bare Ir(111), band of the twist of NH2 bonded to two Ir (the lower in wavenumber of 2 such; one mode per cell) at the reacting site after the step N2H4 → NH2* + NH2* (N2H4 dissociates at its N-N bond), 1.0 nm² cell by DFT (PBEsol) (remark: such values missed their lab check in r2SCAN+rVV10; the product may have lower forms) -> harmonic vibrational frequency 763 1/cm
Mo (space group Im$\bar{3}$m), La at a substitutional site (LaMo) by RPBE on r2SCAN geometries (remark: not checked against measurements) -> solution energy of La relative to bulk La 3.00 eV
adsorbed zinc cluster of 6 atoms on single-layer WS$_2$, unreacted adsorbed state by HSE06+D3(BJ)//r2SCAN+rVV10 (remark: the same calculation in r2SCAN+rVV10 missed its lab check; a larger cell may hold a lower, longer shape) -> energy of the heaped or upright form relative to the flat-lying form 0.37 eV
amorphous In-Ga-Zn oxide (In:Ga:Zn = 3:1:1), O atom (bonded to 3 In; 3.94 Å from the defect) at interstitial H (charge +1; as a hydroxyl; nearest metals In at 2.4 Å, Zn at 2.5 Å, Zn at 2.6 Å, In at 2.6 Å and In at 2.6 Å) by r2SCAN meta-GGA (remark: such values missed their lab check; a learned potential made the glass) -> ¹⁷O QCC (C_Q) 4.90 MHz, quadrupolar asymmetry parameter η$_Q$ 0.80
unterminated wurtzite-phase ZnO(10$\bar{1}$0), recoil ejection of Zn from the surface, 14.72 eV primary knock-on atom Zn, 0.84 Å deeper than the outermost atom, 4 Zn–O bonds to the slab, directed along the normal toward vacuum, 1.34 nm² cell, 0 K, one simulation by r2SCAN molecular dynamics -> backward pull on the Zn atom 67.01 fs into the trajectory 2.68 eV/Å, backward pull on the Zn atom 79.61 fs into the trajectory 2.74 eV/Å, backward pull on the Zn atom 97.02 fs into the trajectory 1.90 eV/Å, backward pull on the Zn atom 118.01 fs into the trajectory 0.53 eV/Å, backward pull on the Zn atom 140.33 fs into the trajectory 0.19 eV/Å, backward pull on the Zn atom 161.32 fs into the trajectory 0.13 eV/Å
amorphous indium gallium zinc oxide with an atomic ratio of In:Ga:Zn = 3:2:1, In atom (bonded to 6 O; 2.55 Å from the defect) at interstitial H (charge +1; as a hydroxyl; nearest metals Ga at 2.4 Å, In at 2.6 Å, Ga at 2.7 Å, Ga at 2.7 Å and In at 3.2 Å) by HSE06 on r2SCAN geometries (remark: such values missed their lab check, which had only other elements; a learned potential made the glass; the sign means little, as η is near 1) -> ¹¹⁵In nuclear quadrupole coupling constant (C_Q) 238 MHz
RuO$_2$/o-Hf$_{0.5}$Zr$_{0.5}$O$_2$/RuO$_2$ stack in short circuit ((001)-oriented Pca2_1 film, O-terminated (100) electrodes), 8 cation planes thick, ordered alloy, rutile RuO2 strained to fit the film, abrupt single-domain model, polarization counted from cubic fluorite, with 1 O removed for each outermost cation at its top interface, polarized away from the top interface by PBEsol on r2SCAN+rVV10 geometries (remark: not checked against measurements; an electrode reconstructed; an energy is sensitive to spin; the reference film became distorted at an interface; includes any change in the interface's reconstruction) -> uncorrected energy cost of removing oxygen from the stoichiometric interface, with O$_2$ at 0 K as reference 2.73 eV per O removed
N on O's site near the interface of amorphous HfO2 on amorphous In3GaZn2O8, 2.6 Å into the amorphous In3GaZn2O8 from interface 1, at a site bonded to 3 In + 1 Zn by r2SCAN meta-GGA (remark: one site in one model; includes a wider rearrangement of the stack; the same calculation in HSE06 missed its lab check) -> effective correlation energy U (negative for negative-U behavior), charge state +1 -0.16 eV, effective correlation energy U (negative for negative-U behavior), charge state 0 -0.01 eV
reaction SiH$_4$* → SiH$_3$* + H* on Ni-terminated δ-Ni$_2$Si(100) (axes b < a < c) precovered with 2.9 PF$_3$ per nm², lateral cell area: 1.05 nm² by harmonic transition-state theory on rev-vdW-DF2 (remark: this method missed its lab check on clean surfaces' barriers) -> log10(k$_1$/s⁻¹), forward step, T = 200 °C 13.0, log10(k$_1$/s⁻¹), forward step, T = 300 °C 13.1, log10(k$_1$/s⁻¹), forward step, T = 400 °C 13.1, common logarithm of the reaction probability per surface collision from the gas phase at 300 °C, layer blocking not included 0.0
α-Ti (space group P63/mmc), Pt on Ti's site next to a vacancy of Ti, in the lowest form on its migration path by r2SCAN meta-GGA -> on-site magnetic moment of the solute 0.0 μB, defect-induced change in total magnetic moment 0.2 μB
GaN (space group P63mc), ordered alloy with In on 1 of 4 Ga sites, wurtzite structure, neutral Ga3InN4 cell of symmetry P3m1, In fills whole (0001) planes, in shear on (10-10) along [-12-10], other stresses relaxed by DFT (PBEsol) -> Cauchy shear stress τ under 1.4% shear deformation 1.23 GPa, Cauchy shear stress τ under 3.5% shear deformation 3.06 GPa, Cauchy shear stress τ under 7% shear deformation 5.97 GPa, Cauchy shear stress τ under 10.5% shear deformation 8.63 GPa, Cauchy shear stress τ under 14% shear deformation 10.9 GPa, Cauchy shear stress τ under 17.5% shear deformation 12.8 GPa
bare monoclinic ZrO2(-111), C atom (bonded to O and 2 C, and to O of the surface) of intact adsorbed acetone, coverage 0.75 per nm² by r2SCAN ΔSCF on r2SCAN+rVV10 geometries (remark: not checked against measurements; a bond of the surface opens) -> core-level C 1s binding-energy shift (relative to C bonded to O and 2 C in gaseous acetone) -1.15 eV, initial-state part of the C 1s shift (relative to C bonded to O and 2 C in gaseous acetone) 0.84 eV, final-state (screening) part of the C 1s shift (relative to C bonded to O and 2 C in gaseous acetone) -1.99 eV
TaN/o-Hf$_{0.5}$Zr$_{0.5}$O$_2$/TaN stack in short circuit ((001)-oriented Pca2_1 film, Ta-terminated (111) electrodes), 8 cation planes thick, ordered alloy, rock-salt TaN strained to fit the film, abrupt single-domain model, polarization counted from cubic fluorite, with 1 O removed for each outermost cation at its top interface, at the bottom electrode by PBEsol with a finer k-mesh on r2SCAN+rVV10 geometries (remark: the same calculation in r2SCAN+rVV10 missed its lab check; an electrode reconstructed; includes any change in the interface's bonding) -> electron barrier change ΔΦ$_n$ upon polarization switching (away from the electrode minus toward it) -0.83 eV
Ga(OH)F(H$_2$O)-NHGa(OH)$_2$(H$_2$O)(aq), reactant, before attack at the bond written as a dash by ωB97M-V/SMD//B3LYP-D4 -> WBI(Ga–N_leaving) 0.52, net atomic charge of the gallium centre from intrinsic atomic orbitals 1.42 e, IAO charge q(N) of the leaving atom -0.96 e, highest occupied MO energy -10.938 eV, E$_{LUMO}$ (possibly a diffuse state) 0.304 eV
OH-terminated α-cristobalite SiO$_2$(101) with 4.9 OH nm⁻² as single silanols, reaction Y-O-H* + AlMe3 → Y-O-AlMe2* + CH4 (next cycle's ligand exchange; following O-H* + YCp3 → O-Y(C5H5)2* + CpH and then O-Y(C5H5)2* + H2O → O-Y(C5H5)(OH)* + CpH and then O-Y(C5H5)(OH)* + H2O → O-Y(OH)2* + CpH; the grafted Y is bonded to three O and one OH of the surface), lateral cell size 1.63 nm² by r2SCAN+rVV10 (remark: a surface group had already gained or lost an atom, unlike in the equation; the starting fragment isn't quite the equation's) -> Al–O interatomic distance for the new bond in the product structure 1.72 Å
aqueous conversion of [Sn(C2H8N2)(C2H9N2)(OH)]²⁺ (seesaw, singlet, ligand bound by 3 amine N, protonated at amine N) to [Sn(C2H8N2)2]²⁺ (seesaw, singlet, ligand bound by 4 amine N), balanced by liquid water; ligand, in any protonation state: ethylenediamine by ωB97M-V/SMD//B3LYP-D4 with 12 explicit outer waters and a learned potential's vibrations (remark: not checked against measurements; unsure by about 10 kJ/mol) -> standard Gibbs free energy change at 25 °C 3.0 kJ mol⁻¹
Ga$_2$O$_3$ with an amorphous structure, O atom (bonded to 3 Ga; 2.91 Å from the defect) (the higher in coupling of 2 such) at interstitial H (charge -1; as H on metal; nearest metals Ga at 1.5 Å, Ga at 2.5 Å, Ga at 2.8 Å, Ga at 3.2 Å and Ga at 3.4 Å) by LAK on r2SCAN geometries (remark: such values missed their lab check; a learned potential made the glass; usually not the lowest form at this charge) -> ¹⁷O QCC (C_Q) 5.19 MHz
pristine Al(111), N atom (bonded to 2 H and N, and to Al of the surface) of intact adsorbed N2H4, areal coverage of 0.91 per square nanometer by r2SCAN ΔSCF on r2SCAN+rVV10 geometries (remark: not checked against measurements) -> E$_B$(N 1s) + Φ(adsorbate-free surface) − E$_B$(N 1s, N bonded to 2 H and N in N$_2$H$_4$ gas) -0.62 eV, initial-state contribution to the N 1s core-level shift relative to N bonded to 2 H and N in gas-phase N$_2$H$_4$ (work function of the adsorbate-free surface added) 2.72 eV, final-state part of ΔBE(N 1s) vs. N bonded to 2 H and N in N$_2$H$_4$(g) (work function Φ of the adsorbate-free surface added) -3.34 eV
bare Rh(111) surface, band of the bend of CH bonded to two C and Rh (the 5th highest in wavenumber of 6 such; 2 modes per cell) at the reacting site after the step RuCp2 → Ru(C5H5)* + C5H5*, A$_{cell}$ = 1.0 nm² by rev-vdW-DF2 (remark: such values missed their lab check in r2SCAN+rVV10; the product may have lower forms) -> ω$_{harm}$ (intensity-weighted mean) 865 1/cm
cubic Y$_2$O$_3$, substitutional vanadium impurity at the Y site, 6-fold O-coordinated Y site, mean distance 2.28 Å, total magnetic moment 1 μB for q = +1 and 2 μB for q = 0 by DD-r2SCAN (remark: such values missed their lab check) -> emission linewidth at 0 K for electron capture by the +1 charge state 0.68 eV
niobium silicide NbSi$_2$ (space group P6$_2$22), substitutional Bi impurity at the Nb site (BiNb) by PBEsol on r2SCAN geometries (remark: not checked against measurements) -> dissolution energy of Bi with elemental bulk Bi and Nb as reference states 6.18 eV
O vacancy holding one H in amorphous In-Ta oxide (In:Ta = 5:1), In-bound H in charge state +1, bond length 1.79 Å, min. H···O separation 2.41 Å by r2SCAN meta-GGA (remark: a learned potential made the glass; this method's wavenumbers just missed their lab check) -> maximum harmonic vibrational wavenumber of H 1585 1/cm, Bader charge on H -0.48 e
B-Ta$_2$O$_5$, substitutional Hf impurity at the Ta site (HfTa) by HSE06 hybrid DFT (remark: spin-orbit coupling matters here, and is left out; less sure for a partly filled d or f shell; the host's gap is unsure) -> (-/+) transition level above the valence band 0.90 eV, (-/+) transition level below the conduction band 3.85 eV
Be-doped Si (Fd-3m, 3.9×10²⁰ cm⁻³, 0.781 at.% substitutional Be), neutral dopants arranged periodically, fixed undoped r2SCAN cell, without spin-orbit interaction by HSE06 on r2SCAN geometries (remark: this method missed its lab check) -> theoretical ΔE$_g$ (undoped host, same hole density, jellium background) -0.009 eV, m*$_h$,opt of the undoped host at matched carrier density with jellium compensation 0.367 m_0, bare plasma frequency ω$_p$ of the pristine host at equal hole density in a uniform neutralising background 1.71 eV
rocksalt MgO with 2 Nb_Mg and 6 Li_Mg per 16 f.u., lowest arrangement found, stress-free, space group Fmmm, pseudocubic axes a ≤ b ≤ c, single domain at 0 K and fixed strain by r2SCAN+rVV10 with PBEsol's Born charges and ε∞ (remark: this method missed its lab check; r2SCAN+rVV10 misses the rise in permittivity seen in real (Be,Mg)O films) -> average static dielectric constant 14.5, static dielectric tensor component ε$_{aa}$ 13.3, total (electronic + ionic) dielectric constant along b 15.2, static ε$_r$ along c 15.2
an O vacancy near the interface of amorphous Al2O3 on monolayer WSe2, 2.1 Å into the amorphous Al2O3 from interface 2, at a site bonded to 3 Al by HISS (remark: one site in one model; shallow levels aren't counted; a lower structure may be missing) -> charge state of lowest formation energy for E$_F$ at the WSe$_2$ monolayer VBM 2 e, energetically favored charge state for a Fermi energy at the bottom of the conduction band of single-layer WSe$_2$ 0.00 e
bare cubic zinc-blende ZnS(110), etch step Br2(g) → Br (on 1 S) + Br (on 2 Zn) (Br2 breaking its Br-Br bond), A = 1.22 nm² per surface cell by HSE06-D3(BJ)//r2SCAN+rVV10 (remark: not checked against measurements) -> adsorption energy before reaction (negative if bound) -0.85 eV, reaction energy relative to the separated reactants -0.58 eV
Si(100)-(2×1), with one H on each dimer atom, gain peak (mostly the Si-H stretch of SiH bonded to three Si) in the infrared difference spectrum (after less before, reacting groups only, field normal to the surface, 20 cm-1 line width) of the step Si-H* + Si(nPr)Cl3 → Si-Si(nPr)Cl2* + HCl, 1.2 nm² cell by r2SCAN+rVV10 (remark: not checked against measurements; the product may have lower forms) -> IR intensity increase ΔI per cell, as one line of the same peak height 14 km/mol
Si3N4 on the polar faces of Al0.25Ga0.75N, Ga atom (bonded to 3 N at 1.95 to 1.97 Å; 1.7 Å from the defect's centre; 0.6 Å into the Al0.25Ga0.75N from the interface at the metal face (0001) of Al0.25Ga0.75N) at an N vacancy (charge +1; 1.2 Å into the amorphous Si3N4 from the interface at the metal face (0001) of Al0.25Ga0.75N) in a stack by r2SCAN ΔSCF on HSE06 geometries (remark: atoms' shifts narrowly missed their lab check; one small model of the interface) -> ΔE$_B$(Ga 2p) with respect to the mean E$_B$ inside the Al$_{0.25}$Ga$_{0.75}$N without the defect 0.46 eV
amorphous indium gallium zinc oxide with an atomic ratio of In:Ga:Zn = 3:1:2, O atom (bonded to 2 In and 1 Ga; 2.56 Å from the defect) at an O vacancy (charge +2; the missing O was bonded to 4 In; nearest metals In at 2.3 Å, In at 2.4 Å, In at 2.5 Å, In at 2.6 Å and Ga at 3.5 Å) by LAK on r2SCAN geometries (remark: such values missed their lab check; a learned potential made the glass) -> ¹⁷O QCC (C_Q) 5.33 MHz
4H-SiC, H–Be defect pair (H$_{\mathrm{i}}$–Be$_{\mathrm{Si}}$), lowest-energy structure taken separately for each charge by HSE06 hybrid DFT (remark: its two charges lie on unlike sites or axes; not checked against measurements) -> (-/0) acceptor level above the valence band 0.32 eV, rate of change with pressure of E$_T$ − E$_V$ for the (0/-1) level -1 meV/GPa, d[E$_C$ − ε(0/-1)]/dP 3 meV/GPa
aluminum nitride AlN, Zn–Zn defect pair (ZnAl–ZnAl), charge +1, spin 3/2, about Cs symmetry, nucleus: N with 2 Al at 1.86 to 1.92 Å and 2 Zn at 1.99 Å, 3.27 Å from the atom with the most spin by DD-PBE0 on HSE06 geometries -> ¹⁴N Fermi contact hyperfine constant 4.70 MHz, ¹⁴N anisotropic hyperfine constant b (A∥ = a + 2b) 7.21 MHz, quadrupolar coupling constant C$_Q$ for nitrogen-14 4.21 MHz, atomic spin population (Voronoi partitioning) 0.538 electrons